DFT results

1. Si3Ge (P-4m2) with Bi on 2.08% of the Ge sites (2.5×10²⁰ cm⁻³), ordered alloy, periodic array of neutral dopants, at the undoped r2SCAN lattice, no spin-orbit coupling: DFT (r2SCAN) (remark: the same calculation in HSE06 missed its lab check) calculated band gap change of the undoped host at the same electron concentration in a jellium background 0.000 eV
2. the gas-phase dissociation MoMe⁺ → Mo + CH3⁺: ωB97M-V//ωB97X-D3(BJ) (remark: not checked against measurements) D(0 K) 4.65 eV
3. interstitially B-doped Σ5 (310)[001] symmetric tilt GB in CsCl-type NiAl, solute concentration per unit boundary area: 3.86 nm⁻²: r²SCAN + Landauer transport (remark: this method missed its lab check on pure metals' clean boundaries) RA_doped − RA_clean 0.263 fΩ m², AR 0.838 fΩ m², mean electron reflectivity 45.6 %, G/A (Landauer) 0.5446 ×10¹⁵ S/m²
4. a-InGaZnO4 (low density, 5.24 g/cc), Zn atom (bonded to 4 O; 3.35 Å from the defect) at an O vacancy (charge +2; the missing O was bonded to 1 In, 1 Ga and 1 Zn; nearest metals Zn at 2.2 Å, Ga at 3.0 Å, Zn at 3.4 Å, In at 3.4 Å and Zn at 3.4 Å): DFT (r2SCAN) (remark: not checked against measurements; a learned potential made the glass; the structure isn't a minimum in HSE06; includes a lasting rearrangement of the glass; without the cell's charged background, about 0.2 eV higher per unit of positive charge; with the core hole its sign may differ) initial-state Zn 1s core-level shift (CLS) from the mean Zn binding energy in the defect-free film -0.18 eV, initial-state ΔBE(Zn 1s) vs. the same atom without the defect -0.35 eV
5. clean Ru(0001) surface, C atom (in C5H5Co; bonded to H, 2 C and Co; one of 5 alike) of the adsorbed product of the step Co(C5H5)(CO)* → Co(C5H5)* + CO* (earlier: CoCp(CO)2 dissociates at its bond to CO), adsorbed at an areal density of 0.99/nm²: RPBE ΔSCF on r²SCAN+rVV10 geometries (remark: not checked against measurements; not fully relaxed in its magnetic state; may be in another magnetic state; the product may have lower forms) core-level C 1s binding-energy shift (relative to C bonded to H, 2 C and Co in gaseous CoCp(CO)2, after adding the adsorbate-free surface's work function) -1.72 eV
6. Pt (Fm-3m, No. 225), oxygen interstitial defect (O_{i}), in equilibrium with H2O and H2 at 1 bar each, compound phases excluded: PBEsol on rescaled r²SCAN geometries (remark: the same calculation in r2SCAN missed its lab check on heats of solution; run without spin, though r2SCAN would give the crystal moments) common logarithm of the equilibrium O-to-host atom ratio in solid solution at 100 °C -57.7, common logarithm of the equilibrium O-to-host atom ratio in solid solution at 400 °C -32.9, common logarithm of the equilibrium O-to-host atom ratio in solid solution at 800 °C -21.2
7. gas-phase reaction Si(CH3)2(N(CH3)2)2 + cyclo[NHSiH2NHSiH2] → Si(CH3)2(N(CH3)2)(NHSiH2NHSiH2N(CH3)2), second reactant: a molecular model of a silazane ring of two Si; surface modeled: silicon nitride: r²SCAN-D4//ωB97X-D3(BJ) (remark: not checked against measurements; a structure keeps a stray imaginary mode) heat of reaction ΔH at 298 K -115.3 kJ mol⁻¹
8. first transition state in the aqueous oxidation of the Ge-Si bond of Ge(OSiH3)2(SiH3)-SiH3 (a cluster model of SiGe under its native oxide) by H2O2, 3 further explicit waters, etchant at 1 mol/L, multistep oxidation; at this point: Si-O forms, Ge-Si breaks and H transfer: B3LYP-D4/C-PCM r(Ge–Si_leaving) 2.595 angstrom, imaginary frequency magnitude 176 cm⁻¹
9. alpha-quartz SiO2 (P3221), interstitial Si, charge +1, spin 1/2, about C1 symmetry, nucleus: O with 2 Si at 1.60 to 1.64 Å, 2.78 Å from the atom with the most spin: hybrid DFT (HSE06) (remark: the state is in doubt) site-projected net spin of p character (PAW sphere) 0.032 electrons
10. gas-phase reaction Si(NHEt)(OMe)3 → Si(NH2)(OMe)3 + C2H4: transition-state theory on ωB97M(2)//PBE0-D3(BJ) (remark: not checked against measurements) log10(k∞/s⁻¹) at 200 °C -20.4, log10(k∞/s⁻¹) at 300 °C -14.5, log10(k∞/s⁻¹) at 400 °C -10.4
11. lone W ad-atom directly on RuAl(110), with no layer in between: r²SCAN+rVV10 (remark: this method missed its lab check on barriers; the program warned about an electronic state; the slab's magnetism may be an artefact) ΔE_hop, easy direction 1.691 eV
12. gas-phase NH3 activation by Pt(CH3)2(CO)2 through oxidative addition to yield PtH(CH3)2(NH2)(CO)2: r²SCAN-D4//ωB97X-D3(BJ) (remark: the same calculation in ωB97M-V missed its lab check on transition metals' reaction enthalpies) heat of reaction ΔH at 298 K 146.8 kJ mol⁻¹
13. anatase TiO2, substitutional iron impurity at the titanium site (Fe_{Ti}), charge +1, spin 3/2, about D2d symmetry, nucleus: O with 1 Fe at 1.85 Å and 2 Ti at 1.98 Å, 1.85 Å from the atom with the most spin, mean of 2 alike: DD-PBE0 on HSE06 geometries (remark: a lower, rearranged state exists) ¹⁷O hyperfine coupling (A_xx + A_yy + A_zz)/3 -3.73 MHz, ¹⁷O anisotropic hfi parameter (A∥ − a)/2 -6.94 MHz, ¹⁷O C_Q -4.46 MHz, Voronoi spin population of the atom 0.049 electrons
14. β-Si3N4, titanium interstitial defect (Ti_{i}), charge +2, spin 1, about S6 symmetry, nucleus: N with 3 Si at 1.77 to 1.78 Å and 1 Ti at 2.39 Å, 2.39 Å from the atom with the most spin, mean of 6 alike: r²SCAN on HSE06 geometries e²Qq/h (¹⁴N) -1.38 MHz, Voronoi spin population of the atom 0.011 electrons
15. reaction Ir(acac)3(g) + 3/2 BH3(g) → Ir(s) + 3/2 BH2OC(CH3)(CHC(CH3)(O))(g) + 3/2 Hacac(g), Hacac: acetylacetone (enol), acac: acetylacetonate: RPBE//rev-vdW-DF2 (remark: this method missed its lab check, putting depositions too far uphill) ΔE_rxn (electronic) -4.08 eV, free energy change of the reaction at 200 °C, 1 bar of each gas -4.59 eV, free energy change of the reaction at 300 °C, 1 bar of each gas -4.71 eV, free energy change of the reaction at 400 °C, 1 bar of each gas -4.82 eV
16. Al_2 cluster on α-Al2O3(0001) hydroxylated with 15.3 bridging OH per nm², no chemical reaction with the support: r²SCAN+rVV10 (remark: this method missed its lab check) energy of the heaped or upright form less the flat-lying form -0.06 eV